With AM05, we obtain for ZnSiN2 (zinc silicon nitride) (P3m1) a mean electron effective mass of 0.24 m_e.
Calculations on InIrLiNb (F-43m) with r2SCAN meta-GGA yield a mean electron effective mass of 0.34 m_e.
With HSE06 hybrid DFT, we obtain for Cl4Cs3Fr (Cmmm) a mean electron effective mass of 0.41 m_e.
With r2SCAN meta-GGA, we obtain for BaCuLaS2Se (Cmcm) a mean electron effective mass of 0.71 m_e.
Calculations on BaF6V (R-3m) with HSE06 hybrid DFT (remark: doubtful) yield a mean electron effective mass of 7.51 m_e.
Calculations on Rb2SnCl6 (rubidium hexachlorostannate) (P-3m1) with r2SCAN meta-GGA yield a mean electron effective mass of 0.67 m_e.
With DFT (PBEsol), we obtain for AgK2NbO4 (I-4) a mean electron effective mass of 0.66 m_e.
Calculations on AlS2Sb3Se4 (Cm) with DFT (PBEsol) yield a mean electron effective mass of 0.49 m_e.
With r2SCAN meta-GGA, we obtain for Al4BiP2Sb (P-4m2) a mean electron effective mass of 0.26 m_e.
With HSE06 hybrid DFT, we obtain for SbFeO3 (Pm) (remark: not the ground state; doubtful) a mean electron effective mass of 2.00 m_e.
With r²SCAN+D4, we obtain for BaHLiO (P4/nmm) a mean electron effective mass of 0.48 m_e.
Calculations on ordered Sr0.5Ca0.5TiN2 (P4mm) with DFT (PBEsol) (remark: doubtful) yield a mean electron effective mass of 0.22 m_e.
Calculations on Ba2CrNbO6 (Fm-3m) with HISS (remark: not the ground state) yield a mean electron effective mass of 0.60 m_e.
With vdW-DF2, we obtain for LuSbO4 (I41/a) a mean electron effective mass of 0.33 m_e.
Calculations on Bi2CsKO5 (P1) with WC (remark: doubtful) yield a mean electron effective mass of 1.11 m_e.
With HSE06 hybrid DFT, we obtain for As2CaSi (I-42d) a mean electron effective mass of 0.44 m_e.